Compound & Space group & Case & Theory & Remark & Result \\
\hline
adsorbate-free Mo(110) & - & surface Mo atom (bonded to 10 Mo, and to Al of the adsorbate; 0.1 Å below the adsorbate-free surface's top heavy atom) beside intact adsorbed AlMe2(OiPr), areal coverage of 0.89 per square nanometer & r2SCAN+rVV10 & at best metastable, as a reacted form is lower & smallest bonded Mo–Mo distance 2.58 Å; longest Mo-Mo bond distance 3.24 Å; interatomic distance of the Mo-Al bond (substrate to adsorbate) 2.66 Å \\
OH⁺ + RhO(OH) + 2e⁻ fragmentation channel of gas-phase RhO(OH)2 under electron impact & - & - & r2SCAN-D4//ωB97X-D3(BJ) & not checked against measurements & thermochemical threshold at 0 K 16.33 eV \\
Cp overlayer on the mixed Co/Si-terminated (100) face of CoSi & - & surface cell area 1.17 nm² & r2SCAN+rVV10//rev-vdW-DF2 & not checked against measurements; the slab's lower magnetic state isn't used & average formation energy per adsorbate at a coverage of 0.9 nm⁻², relative to gas-phase CH4 and H2 5.42 eV; average formation energy per adsorbate at a coverage of 1.7 nm⁻², relative to gas-phase CH4 and H2 5.45 eV; average formation energy per adsorbate at a coverage of 2.6 nm⁻², relative to gas-phase CH4 and H2 5.57 eV; average formation energy per adsorbate at a coverage of 3.4 nm⁻², relative to gas-phase CH4 and H2 5.75 eV; average formation energy per adsorbate at a coverage of 4.3 nm⁻², relative to gas-phase CH4 and H2 6.10 eV; average formation energy per adsorbate at a coverage of 5.1 nm⁻², relative to gas-phase CH4 and H2 6.63 eV \\
Ir & Fm-3m & unsupported (100) film with a thickness of 1.16 nm, made, 6-atomic-layer slab, ordered O adsorption on the top side at 6.7 × 10¹⁴ atoms/cm², conduction along [011] at 300 K, site-projected within atomic spheres & r2SCAN & - & G_layer/G_total (ballistic, layer 6 from the top) 19.3 % \\
amorphous ternary oxide containing gallium and zinc in a mole ratio of 5 to 1 & - & Ga atom (neighbours O at 1.82, 1.84, 1.84 and 1.90 Å; H at 2.16 Å; nearest metal Ga at 2.93 Å; 2.16 Å from the defect) at interstitial H (charge 0; as H on metal; nearest metals Zn at 1.9 Å, Ga at 2.2 Å, Ga at 2.8 Å, Ga at 2.9 Å and Ga at 3.0 Å) & LAK on r2SCAN geometries & a learned potential made the glass; the isotropic part lacks core polarization; this form is never the stable one in HSE06 & isotropic hyperfine parameter for ⁶⁹Ga -101 MHz; principal hyperfine parameter A_ii(⁶⁹Ga), smallest by absolute value -89.0 MHz; ⁶⁹Ga hyperfine tensor eigenvalue of second-largest magnitude -106 MHz; ⁶⁹Ga hyperfine coupling A_zz (largest-magnitude principal value) -107 MHz \\
gas-phase ion-pair dissociation e⁻ + AlH(SiH3) → Al(SiH3)⁺ + H⁻ + e⁻ & - & - & PBE0-D3(BJ)//ωB97X-D3(BJ) & not checked against measurements & thermochemical threshold at 0 K 8.92 eV \\
Si–H bond cleavage in Si(OH)F2-H by H2O in aqueous solution & - & pure water, 3 explicit water molecules added, associative alternative to the lowest pathway identified & PBE0-D3(BJ)/SMD//B3LYP-D4 & this method missed its lab check & largest free energy barrier at 25 °C measured from the reactants or any preceding minimum 69.5 kJ mol⁻¹ \\
amorphous ternary oxide containing indium and gallium in a mole ratio of 1 to 5 & - & In atom (neighbours O at 2.05, 2.10, 2.12, 2.18 and 2.27 Å; nearest metal Ga at 3.00 Å; 4.24 Å from the defect) at an O vacancy (charge +1; the missing O was bonded to 3 Ga; nearest metals Ga at 1.8 Å, Ga at 2.2 Å, Ga at 2.4 Å, Ga at 3.4 Å and Ga at 3.5 Å) & HSE06 on r2SCAN geometries & a learned potential made the glass; this form is never the stable one in HSE06 & local s spin magnetization inside the PAW sphere -0.001 electrons; p spin population ρ_p inside the atom's PAW sphere 0.000 electrons; d component of the site-projected spin magnetisation (PAW sphere) 0.000 electrons \\
CuAu-ordered GaAlAs2 & P-4m2 & Ru on Ga's site, an ordered alloy & r2SCAN with HSE06 band edges & less sure for a partly filled d or f shell & (+/0) charge transition level above the VBM 0.88 eV; (+/0) charge transition level below the CBM 0.97 eV; (0/-) charge transition level above the VBM 1.32 eV; (0/-) charge transition level below the CBM 0.52 eV \\
a-InGaZnO4 cooled at a rate of 3 × 10¹² K/s & - & In atom (bonded to 6 O; 2.81 Å from the defect) at interstitial H (charge -1; as a hydroxyl; nearest metals Ga at 2.4 Å, In at 2.5 Å, In at 2.8 Å, In at 3.2 Å and Zn at 3.3 Å) & HSE06 on r2SCAN geometries & such values missed their lab check, which had only other elements; a learned potential made the glass; it may ionize in a larger cell; metals trap two of the electrons, and in HSE06 such forms are almost never as stable as charge +1; includes a lasting rearrangement of the glass & ¹¹⁵In nuclear quadrupole coupling constant (C_Q) 184 MHz \\
Cr adatom on freestanding h-BN monolayer with a B vacancy, biaxially stretched by 4% & - & - & r2SCAN+rVV10 & not checked against measurements; leaving the opening costs more & permeation barrier across the sheet, referenced to the landing site 0.78 eV \\
bare (100) face of TiN & - & reaction [C6H6N]* + Mo(NMe2)4 → NMe2* + [C6H6N]Mo(NMe2)3 (Mo(NMe2)4 = tetrakis(dimethylamido)molybdenum) at a full inhibitor layer of aniline (bound by aniline → C6H6N* + ½ H2; 4.5 per nm²), supercell area 1.78 nm², p_gas = 10 Pa & transition-state theory on optB88-vdW//r2SCAN+rVV10 & not checked against measurements; from a constrained structure, not a true saddle; with estimated vibrations & base-10 logarithm of the reactive sticking coefficient, 250 °C -46.4 \\